Calculated properties

Q: What does MACE-MPA-0 (machine-learned potential) give for CdSe (P63/mmc) (started as NiAs type) (remark: doubtful: it includes the strain energy of another functional's geometry)?
A: The ΔH_f is -0.45 eV atom⁻¹.
Experiment gives CdSe (α (hexagonal), P63mc) a formation enthalpy of -136 kJ/mol (298 K).

Task: estimate the SevenNet-l3i5 (machine-learned potential) result for Sc2TeSe (R3m) (R3m order with 55% unlike pairs).
Answer: ΔH_f -1.37 eV atom⁻¹

Q: What does DFT (r2SCAN) give for Li2TlGaSe4 (Ama2) (remark: doubtful: it includes the strain energy of another functional's geometry)?
A: The ΔH_f is -0.87 eV atom⁻¹.

Task: estimate the PET-MAD-S 1.6 (machine-learned potential) result for LaGe (Cmcm, No. 63).
Answer: ΔH_f -0.93 eV atom⁻¹

Task: estimate the SCAN result for YIr2P2 (P4/nmm) (remark: doubtful: it includes the strain energy of another functional's geometry).
Answer: ΔH_f -1.12 eV atom⁻¹

Task: estimate the AM05 result for Mg3LuSc2N3O3 (C2/m, No. 12) (remark: doubtful: it includes the strain energy of another functional's geometry).
Answer: ΔH_f -2.35 eV atom⁻¹

Task: estimate the SG4 result for Cu9In2Ge (I4/mmm, No. 139) (I4/mmm order with 67% unlike pairs) (remark: doubtful: it includes the strain energy of another functional's geometry).
Answer: ΔH_f 0.00 eV atom⁻¹

Task: estimate the DFT-PBEsol result for Fe7Sn7F34 (C2/m, No. 12) (remark: not the ground state).
Answer: ΔH_f -2.16 eV atom⁻¹

Q: What does rSCAN give for MgHgTe2 (Pmn21)?
A: The ΔH_f is -0.62 eV atom⁻¹.

Q: What does hybrid DFT (HSE06) give for Cs2Rb2NiPdSe4 (Pmm2, No. 25)?
A: The ΔH_f is -0.99 eV atom⁻¹.

Q: What does DFT (r2SCAN) give for NiAu2CuIn2 (P3m1) (remark: doubtful: it includes the strain energy of another functional's geometry)?
A: The ΔH_f is -0.05 eV atom⁻¹.

Q: What does DFT (r2SCAN) give for Sn3CdS4 (P-43m, No. 215)?
A: The ΔH_f is -0.24 eV atom⁻¹.

Task: estimate the DFT (r2SCAN) result for Ag3Cu2NiSn2 (R3m, No. 160).
Answer: ΔH_f 0.09 eV atom⁻¹

Q: What does MACE-MPA-0 (machine-learned potential) give for VMo5Ge2 (P-4m2, No. 115)?
A: The ΔH_f is -0.20 eV atom⁻¹.

Q: What does PET-OMAD-S (machine-learned potential) give for Pb2SnCdTe4 (R3m, No. 160) (R3m order with 10% unlike pairs)?
A: The ΔH_f is -0.32 eV atom⁻¹.

Q: What does hybrid DFT (HSE06) give for BaPtGe2 (R-3m) (remark: doubtful: it includes the strain energy of another functional's geometry)?
A: The ΔH_f is -0.78 eV atom⁻¹.

Task: estimate the BLYP result for K2Ag (P6/mmm, No. 191) (remark: doubtful: it includes the strain energy of another functional's geometry).
Answer: ΔH_f 0.01 eV atom⁻¹

Task: estimate the BEEF-vdW result for Cu2SnS2Se (Cmc2_1, No. 36).
Answer: ΔH_f -0.34 eV atom⁻¹

Task: estimate the DFT (r2SCAN) result for IrC4N2H4Br2 (Cmmm, No. 65) (remark: doubtful: it includes the strain energy of another functional's geometry).
Answer: ΔH_f -0.11 eV atom⁻¹

Task: estimate the MACE-MPA-0 (machine-learned potential) result for MnNiZn4Cd2 (P4/mmm, No. 123).
Answer: ΔH_f 0.04 eV atom⁻¹

Task: estimate the hybrid DFT (HSE06) result for C4H7BrINSe2 (Cc).
Answer: ΔH_f -0.11 eV atom⁻¹

Q: What does WC give for NaLaIn2Cl6 (R3, No. 146) (remark: doubtful: it includes the strain energy of another functional's geometry)?
A: The ΔH_f is -1.63 eV atom⁻¹.

Task: estimate the PBEsol+D3 result for La2Li3AlSn4 (P-4m2, No. 115) (remark: doubtful: it includes the strain energy of another functional's geometry).
Answer: ΔH_f -0.64 eV atom⁻¹

Task: estimate the DFT-PBEsol result for hexagonal Co2Ge (P63/mmc).
Answer: ΔH_f -0.17 eV atom⁻¹

Task: estimate the DFT-PBEsol result for TaRh2 (C2/m, No. 12).
Answer: ΔH_f -0.56 eV atom⁻¹

Task: estimate the DFT-PBEsol result for Pu2SOH2 (P-4m2, No. 115).
Answer: ΔH_f -1.49 eV atom⁻¹

Q: What does PET-OMAD-S (machine-learned potential) give for Ti4C3Sb (R-3m, No. 166)?
A: The ΔH_f is -0.87 eV atom⁻¹.

Task: estimate the hybrid DFT (HSE06) result for CaCu2As2 (P4/nmm, No. 129) (remark: doubtful: it includes the strain energy of another functional's geometry).
Answer: ΔH_f -0.59 eV atom⁻¹

Task: estimate the DFT (LDA) result for Mo2RuCo5 (Amm2, No. 38) (remark: doubtful: it includes the strain energy of another functional's geometry).
Answer: ΔH_f -0.13 eV atom⁻¹

Q: What does WC give for Sc6PtSe2 (P-62m, No. 189) (remark: doubtful: it includes the strain energy of another functional's geometry)?
A: The ΔH_f is -1.03 eV atom⁻¹.

Task: estimate the PET-OMat-S (machine-learned potential) result for Sc3In3Sb2S4 (P-1, No. 2).
Answer: ΔH_f -0.94 eV atom⁻¹

Q: What does DFT-PBEsol give for Ni9AuSn2 (P4/mmm)?
A: The ΔH_f is -0.11 eV atom⁻¹.